Computed values

Calculations on the (Ti_Si–Si_C) defect complex in 4H-silicon carbide (4H polytype, charge +3, spin 1/2, on the quasi-cubic site of C and the quasi-cubic site of Si, about Cs symmetry, nucleus: C with 4 Si at 1.88 to 1.91 Å, 3.21 Å from the atom with the most spin, mean of 2 alike) with PBEsol on HSE06 geometries (remark: the ground state is unsure) yield an isotropic ¹³C hyperfine coupling constant of 30.8 MHz, a ¹³C anisotropic hyperfine parameter b (A∥ = a + 2b) of 5.24 MHz and a net unpaired spin inside the atomic Voronoi polyhedron of 0.055 electrons.
With PBEsol on HSE06 geometries, we obtain for S on C's site next to a vacancy of C in C (Fd-3m) (charge -1, spin 1/2, about D3d symmetry, nucleus: C with 4 C at 1.54 to 1.56 Å, 4.42 Å from the atom with the most spin, mean of 6 alike) an isotropic ¹³C hyperfine coupling constant of 6.76 MHz, a ¹³C anisotropic hyperfine parameter b (A∥ = a + 2b) of 1.00 MHz and a net unpaired spin inside the atomic Voronoi polyhedron of 0.008 electrons.